DFT results

When a (100)-oriented ZnPd₂LaMg surface (No. 119) (t_film = 8.0 Å) is calculated with DFT (PBEsol) (remark: doubtful), the density of states N(E) averaged over approximately EF ± 0.2 eV is 0.551 states/eV per atom.
When a (311)-oriented L12 InPt₃ surface (t_film = 4.8 Å) is calculated with HSE06 hybrid DFT, the density of states N(E) averaged over approximately EF ± 0.2 eV is 0.616 states/eV per atom.
We ran HISS+SOC on the (0001) surface of Rh3Ga2Al2 (R-3m) (6.7 Å film) and found that its density of states N(E) averaged over approximately EF ± 0.2 eV is 0.422 states/eV per atom.
When a (111)-oriented CmPd₃ surface (No. 221) (t_film = 7.1 Å) is calculated with r2SCAN meta-GGA (remark: not the ground state), the density of states N(E) averaged over approximately EF ± 0.2 eV is 0.327 states/eV per atom, the spin polarisation of the electronic states near the Fermi level is 19.97 % and the maximum atom-resolved spin moment is 6.598 μB.
When a (100)-oriented SnAg₂Au surface (No. 119) (t_film = 8.6 Å) is calculated with r2SCAN+rVV10, the density of states N(E) averaged over approximately EF ± 0.2 eV is 0.348 states/eV per atom.
When a (101̄0)-oriented RuB surface (No. 194) (t_film = 4.9 Å) is calculated with DFT (PBEsol), the density of states N(E) averaged over approximately EF ± 0.2 eV is 0.603 states/eV per atom.
When a (112̄0)-oriented AlB2-type Zn₂Sc surface (t_film = 10.7 Å) is calculated with r2SCAN+rVV10, the density of states N(E) averaged over approximately EF ± 0.2 eV is 0.879 states/eV per atom.
We ran HSE06 hybrid DFT on a (100)-oriented SnAg₅ surface (No. 12) (t_film = 9.5 Å) (remark: doubtful) and found that its density of states N(E) averaged over approximately EF ± 0.2 eV is 0.304 states/eV per atom.
We ran r2SCAN+rVV10 on the (100) surface of Ta7Mo (I4/mmm) (4.6 Å film) and found that its density of states N(E) averaged over approximately EF ± 0.2 eV is 1.329 states/eV per atom.
When a (010)-oriented CuIr surface (No. 12) (t_film = 8.0 Å) is calculated with vdW-DF, the density of states N(E) averaged over approximately EF ± 0.2 eV is 1.017 states/eV per atom.
When the (11-20) surface of BaCaPt2Ga2 (P-3m1) (6.6 Å film) is calculated with r2SCAN+D3(BJ) (remark: doubtful), the density of states N(E) averaged over approximately EF ± 0.2 eV is 0.520 states/eV per atom.
When a (100)-oriented NbSiC₂ surface (No. 31) (t_film = 9.5 Å) is calculated with DFT (PBEsol), the density of states N(E) averaged over approximately EF ± 0.2 eV is 0.303 states/eV per atom.
We ran TM on a (111)-oriented Ir₃Ru surface (No. 221) (t_film = 6.6 Å) and found that its density of states N(E) averaged over approximately EF ± 0.2 eV is 1.266 states/eV per atom.
When ScCu4P2 (R-3m) is calculated with DFT-LDA, the density of states N(E) averaged over approximately EF ± 0.2 eV is 0.193 states/eV per atom.
When Cu₂Ir (No. 164) is calculated with DFT (PBEsol), the density of states N(E) averaged over approximately EF ± 0.2 eV is 0.674 states/eV per atom and the average Fermi velocity is 4.228 10⁵ m/s.
When the (10-11) surface of Nb3W2Mo2 (R-3m) (3.8 Å film) is calculated with r2SCAN meta-GGA, the density of states N(E) averaged over approximately EF ± 0.2 eV is 1.145 states/eV per atom.
When a (001)-oriented ZnNi₈Si₂ surface (No. 71) (t_film = 10.6 Å) is calculated with DFT (PBEsol), the density of states N(E) averaged over approximately EF ± 0.2 eV is 1.058 states/eV per atom.
When a (0001)-oriented Sn₃Co₂ surface (No. 194) (t_film = 6.3 Å) is calculated with r2SCAN+rVV10 (remark: doubtful), the density of states N(E) averaged over approximately EF ± 0.2 eV is 0.573 states/eV per atom.
We ran r2SCAN meta-GGA on a (100) slab of Fe₁₀Si (≈10 Å thick, Fe → Co substitution at the outermost Fe sites) and found that its density of states N(E) averaged over approximately EF ± 0.2 eV is 0.564 states/eV per atom, its spin polarisation of the electronic states near the Fermi level is -44.39 % and its maximum atom-resolved spin moment is 2.983 μB.
We ran r2SCAN+D3(BJ) on the (110) surface of Ti3RhZn2 (P4mm) (4.4 Å film) and found that its density of states N(E) averaged over approximately EF ± 0.2 eV is 1.106 states/eV per atom.
We ran BEEF-vdW on a (010)-oriented PtHf₂Ge₂ surface (No. 12) (t_film = 8.1 Å) and found that its density of states N(E) averaged over approximately EF ± 0.2 eV is 0.719 states/eV per atom.
When the (001) surface of Ag8Al (I4/mmm) (8.1 Å film) is calculated with r2SCAN meta-GGA (remark: doubtful: the k-mesh, or the interpolation on it, may be too coarse), the density of states N(E) averaged over approximately EF ± 0.2 eV is 0.362 states/eV per atom.
We ran r2SCAN meta-GGA on a (100)-oriented Ag₂RhF₈ surface (No. 12) (t_film = 4.8 Å) and found that its density of states N(E) averaged over approximately EF ± 0.2 eV is 0.331 states/eV per atom, its spin polarisation of the electronic states near the Fermi level is -91.93 % and its maximum atom-resolved spin moment is 1.084 μB.
We ran HSE06 hybrid DFT on MnCu₄Te₄ (No. 121) and found that its density of states N(E) averaged over approximately EF ± 0.2 eV is 0.348 states/eV per atom, its spin polarisation of the electronic states near the Fermi level is 30.39 % and its maximum atom-resolved spin moment is 4.251 μB.